[r2SCAN+rVV10] In-substituted rutile TiO2 with interstitial hydrogen (8-f.u. supercell, 1 In_Ti, 1 H_i), lowest arrangement found, stress-free, space group P1 (remark: not checked against measurements): mean distance between titanium and its coordinating neighbours = 1.945 angstrom, shortest Ti bond length = 1.831 angstrom, effective number of nearest neighbors around Ti = 5.6, greatest distance of any Ti atom from its ideal site = 0.22 angstrom, mean distance between indium and its coordinating neighbours = 2.128 angstrom, shortest In bond length = 2.097 angstrom
[HSE06 on r2SCAN geometries] amorphous Ga-Zn oxide (Ga:Zn = 1:2), O atom (bonded to 1 Ga and 3 Zn; 2.71 Å from the defect) at interstitial H (charge +1; as a hydroxyl; nearest metals Zn at 2.3 Å, Zn at 2.4 Å, Ga at 2.5 Å, Zn at 2.5 Å and Zn at 2.6 Å) (remark: such values missed their lab check; a learned potential made the glass): ¹⁷O quadrupole coupling C_Q (eQV_zz/h) = 2.37 MHz
[r2SCAN with HSE06 band edges] zircon-type HfSiO4, Cl_{i} center (remark: a lower state may be missing; a charge may not be stable; the host's gap may be too narrow; the carriers probably lie mostly on the host's atoms): (−/0) thermodynamic transition level above the valence band edge = 2.67 eV, (−/0) thermodynamic transition level below the conduction band edge = 4.58 eV
[r2SCAN+rVV10 with PBEsol's Born charges and ε∞] rutile TiO2/GeO2 (001) superlattice, 3 and 3 cation planes in turn, stress-free, space group Amm2, the ideal rutile cell's axes a ≤ b, single domain at 0 K and fixed strain (remark: this method missed its lab check; the cell is polar, so this may be a frozen ferroelectric's response; undoped rutile TiO2 comes out much too soft): secant permittivity along the layer normal between ±1 MV/cm = 25.5, induced dipole moment per unit volume perpendicular to the layers at 1 MV/cm = 2.17 μC cm⁻², stored energy density U at 1 MV/cm along the stacking direction = 1.08 J/cm³
[rev-vdW-DF2//r2SCAN+rVV10] β-Si3N4(0001) with surface group densities of 6.0 nm⁻² for NH2 and 6.0 nm⁻² for NH, etch step (*N)ZrF3 + H2O(g) → *NH + ZrF3(OH)(g) (H2O breaking the last Zr-N back bond; once the site has reacted with 2 HF; Zr in place of the reacting Si atom; the site also has a dative bond to *NH2), 1.50 nm² cell (remark: not checked against measurements): pre-reaction adsorption energy (negative = favorable) = -0.48 eV, net energy change from isolated reactants to isolated products = 0.67 eV, adsorbed product complex energy with respect to the isolated reactants = -0.85 eV, energy required to desorb the volatile reaction product = 1.52 eV
[transition-state theory on RPBE with r2SCAN+rVV10's prefactor] a single Sb adatom at a close-packed step of Mo(110) (remark: the same calculation in r2SCAN+rVV10 missed its lab check on barriers): hop frequency per pathway on the terrace at 25 °C = 850 s⁻¹, hop frequency per pathway on the terrace at 100 °C = 64000 s⁻¹, hop frequency per pathway on the terrace at 250 °C = 8.9e+06 s⁻¹, hop frequency per pathway on the terrace at 400 °C = 1.4e+08 s⁻¹
[PBEsol] adsorbate-free Si(001)-(2x1), band of the antisymmetric deformation of SiH3 bonded to Ge (2 modes per cell) at the reacting site after the step SiH4(g) → SiH3* + H* (at neighbouring atoms of two dimers in one row (bare Si and bare Ge)), 2.4 nm² cell (remark: the product may have lower forms): intensity-weighted mean harmonic frequency = 888 1/cm
[HSE06 on r2SCAN+rVV10 geometries] In-substituted AlN in the zinc blende structure, with an In cation site fraction of 25%, stress-free, one quasi-random Al36In12N48 cell (remark: not checked against measurements): energy relative to the wurtzite phase = -61.4 meV per formula unit
[r2SCAN+rVV10] one Co atom on free-standing monolayer GaS with one S vacancy in the upper face, at its deepest site: height above the mid-plane of the sheet = 0.10 angstrom, Co Bader charge = -0.33 e, Co magnetic moment (Hirshfeld) = 0.81 μ_B, M_tot = 1 μ_B, r_min(Co–Ga) = 2.27 angstrom
[r2SCAN ΔSCF on r2SCAN+rVV10 geometries] clean W(110), surface W atom (bonded to 10 W, and to N of the adsorbate; 0.1 Å above the adsorbate-free surface's top heavy atom) beside intact adsorbed aniline, coverage 0.88 per nm² (remark: its lab check passed, but had no case like this): E_B(W 4f7/2) (E_F = 0, calibrated to one experimental line) = 31.34 eV, W 4f7/2 core-level shift with respect to the substrate line = -0.05 eV, initial-state component of the W 4f7/2 binding energy shift with respect to the substrate line = 0.09 eV, final-state contribution to the W 4f7/2 core-level shift relative to the substrate peak = -0.14 eV
[PBE0-D3(BJ)//ωB97X-D3(BJ)] gas-phase dissociative electron attachment e⁻ + Si(SiMe3)Cl2 → SiCl2 + SiMe3⁻ (remark: not checked against measurements): thermochemical threshold at 0 K = 1.23 eV
[r2SCAN+rVV10] Zr(NMe2)4 adsorbed on amorphous Al2O3 with 7.2 F per nm², coverage 0.45 per nm², intact (remark: one small patch, and a learned potential made the glass; the surface is metastable, as it has a lower form; a bond of the surface opens): Q_Bader(adsorbate), net = 0.11 e, adsorption-induced change in vacuum level, ΔE_vac = -1.15 eV
[RPBE on r2SCAN geometries] Ru (space group #194), zirconium on a ruthenium site at a coherent twin boundary (CTB) on (10-12) (remark: not checked against measurements): segregation energy at the smaller site in the fault plane (negative = bound) = 0.262 eV, ΔE_seg (most favorable site near the fault, negative = segregation favored) = -0.967 eV
[r2SCAN+rVV10 with HSE06 band edges] sphalerite ZnTe, O_{Te} center: maximum stable charge state = 0.00 e, lowest thermodynamically stable charge state = -2 e
[RPBE on r2SCAN+rVV10 geometries] single Fe atom on freestanding InSe monolayer with one Se vacancy in the top Se layer (remark: the same calculation in r2SCAN+rVV10 missed its lab check): binding energy at the most stable site, relative to the free atom (positive = bound) = 3.34 eV, ΔE_TS for atom permeation, referenced to the gas-phase atom = -1.33 eV, energy change from an adatom on the pristine sheet to the most stable site = -1.98 eV, transition-state energy for passing through the sheet, relative to an adatom on the pristine sheet = 0.03 eV
[r2SCAN] amorphous InGaZnO4 (a-InGaZnO4), Zn atom (bonded to 4 O; 3.43 Å from the defect) at interstitial H (charge -1; as a hydroxyl; nearest metals Zn at 2.6 Å, Zn at 2.7 Å, In at 2.7 Å, In at 2.9 Å and Zn at 3.4 Å) (remark: such values missed their lab check; a learned potential made the glass; it may ionize in a larger cell; metals trap two of the electrons, and in HSE06 such forms are almost never as stable as charge +1): zinc-67 quadrupolar coupling C_Q = -21.8 MHz, quadrupolar asymmetry = 0.63
[rev-vdW-DF2//r2SCAN+rVV10] bare (10-10) surface of wurtzite ZnO, reaction Zn(OCH3)2* + 2 H* (on O) → Zn vacancy holding 2 H + Zn(OCH3)2(g) at a top Zn atom (originally bonded to 3 O), 1.34 nm² cell (remark: not checked against measurements): etch product desorption energy = 3.20 eV
[r2SCAN] amorphous InGaZnO_x (In/Ga/Zn molar ratio 2/1/2), O atom (bonded to 3 In and 1 Zn; 3.08 Å from the defect) at interstitial H (charge -1; as H on metal; nearest metals In at 1.9 Å, In at 2.0 Å, Zn at 3.1 Å, Zn at 3.3 Å and Zn at 3.5 Å) (remark: not checked against measurements; a learned potential made the glass; usually not the lowest form at this charge; includes a lasting rearrangement of the glass; without the cell's charged background, about 0.2 eV higher per unit of positive charge; with the core hole its sign may differ): initial-state contribution to the O 1s binding energy shift from the average over O atoms in the defect-free film = -0.04 eV, initial-state contribution to the O 1s binding energy shift, referenced to the same atom with no defect present = -0.07 eV
[r2SCAN+rVV10] α-cristobalite SiO2(101) with 4.9 single silanols per nm², band of the bend of CH bonded to two C and Hf (mixed with the bend of OH bonded to Si; the 5th highest in wavenumber of 6 such; 3 modes per cell) at the reacting site after the step O-Hf(C5H5)(NMe2)2* → O-HfH(C5H5)(NMe2)* + MeN=CH2 (earlier: HfCp(NMe2)3 binds at O-H and loses NMe2 as HNMe2), 1.6 nm² cell (remark: not checked against measurements; the product may have lower forms): integrated IR absorption intensity per cell, polarised along the surface normal = 74 km/mol
[HSE06] O2 on Se's site in free-standing monolayer 1T-ZrSe2 (remark: the same atoms are lower as another defect; a carrier spreads over the cell; such sites, shapes and spins missed their lab check): net magnetic moment from spin at q = -1 = 1 μ_B
[a collision-limit estimate on ωB97M-V//PBE0-D3(BJ)] the gas-phase reaction Ge(OMe)4 → Ge(OMe)3 + OMe (remark: not checked against measurements): log10(k∞,max/s⁻¹) at 200 °C = -21.4, log10(k∞,max/s⁻¹) at 300 °C = -14.2, log10(k∞,max/s⁻¹) at 400 °C = -9.2
[ωB97M-V//ωB97X-D3(BJ)] gaseous BHEt⁻, anion of: ethylhydridoboron (remark: a ground state's spin is unsure): ground state multiplicity M = 1
[ωB97M-V//ωB97X-D3(BJ)] reaction C2F5Br(g) + e⁻ → CF3CFBr(g) + F⁻(g), parent molecule: bromopentafluoroethane (remark: not checked against measurements): thermochemical threshold at 0 K = 1.63 eV
[CCSD(T)//ωB97X-D3(BJ)] dissociative electron attachment to gas-phase SiFBr2 yielding SiBr2⁻ + F (remark: not checked against measurements): thermochemical threshold at 0 K = 3.18 eV